Compound	Symmetry	System	Method	Remark	Highest Γ-point phonon frequency [cm-1]
AgCaMgSi2	No. 119	-	DFT-HSE06	without LO-TO splitting	466
WC-type SeZr	No. 187	-	DFT-r2SCAN	without LO-TO splitting	235
AgMgZn	No. 107	-	DFT-PBEsol	without LO-TO splitting	254
Al5W	No. 155	-	DFT-PBEsol	without LO-TO splitting	405
AgAl2BrO3	No. 8	-	DFT-PBEsol	without LO-TO splitting	859
TiTe3 (titanium tritelluride)	No. 11	at p = 8 GPa	rVV10	without LO-TO splitting	270
F6FrIr	No. 148	-	DFT-PBEsol	without LO-TO splitting	644
CdF6Si	No. 148	-	r2SCAN+D3(BJ)-ATM	without LO-TO splitting	715
Ca2ZnGa	Fm-3m	on the lattice of Ca2AuGa	PET-OMat-S (machine-learned potential)	without LO-TO splitting	190
Cd2Cl2F4KTl	No. 107	at p = 1 GPa	DFT-r2SCAN	without LO-TO splitting	443
Ba2Ge2RhRu	No. 115	-	DFT-PBEsol	without LO-TO splitting	256
AlAs4In4Sb	No. 160	sheared by +1.5% between the [1-100] and [11-20] axes	DFT-r2SCAN	without LO-TO splitting	357
Ca2Pt3Cu	R-3m	-	PET-OMAD-S (machine-learned potential)	without LO-TO splitting	242
Al2AuNi	No. 156	-	EAM (force field)	doubtful: it relaxed to a cell whose proportions differ from the given one's by over 8%; without LO-TO splitting	263
CdPbTe2	No. 156	-	r2SCAN+rVV10	without LO-TO splitting	168
LiO6Pb2Sc	No. 146	-0.8% uniaxial strain parallel to [11-20]	DFT-r2SCAN	without LO-TO splitting	593
HfPb	No. 63	-	N12	without LO-TO splitting	154
Sb2S3 (antimony sulfide)	No. 31	-	optB88-vdW	without LO-TO splitting	300
MgP2	No. 33	-	PET-OMat-S+D3(BJ) (machine-learned potential)	without LO-TO splitting	461
VRh3Ga2	P4/mmm	-	DFT-r2SCAN	without LO-TO splitting	295
GeLa2SnZn2	No. 187	-	MACE-MPA-0 (machine-learned potential)	without LO-TO splitting	222
Cs4HgP2	No. 166	-	GAM	without LO-TO splitting	298
Al4NP2Sb	No. 115	-	SOGGA	without LO-TO splitting	476
CdTa8	No. 139	-	DFT-PBEsol	without LO-TO splitting	180
Zn5Se3STe	Cm	+1% biaxial strain in the (001) plane	DFT-PBEsol	without LO-TO splitting	303
beta-zirconium monosilicide	-	-	HISS	without LO-TO splitting	414
Cd3MgS4	No. 215	-	DFT-HSE06	without LO-TO splitting	326
TeSe2	C2	-1.6% uniaxial strain along [010]	HSE06+D3	without LO-TO splitting	237
δ′-niobium nitride	-	uniaxially strained by +1.5% along [1-100], zero transverse strain	HISS	without LO-TO splitting	710
C4SiTa2W	No. 156	-	DFT-HSE06	without LO-TO splitting	751
Hg2Pb3Se5	No. 160	-	DFT-PBEsol	without LO-TO splitting	174
Li2HgBr4	I-42m	at 1 GPa	r2SCAN+D4	without LO-TO splitting	349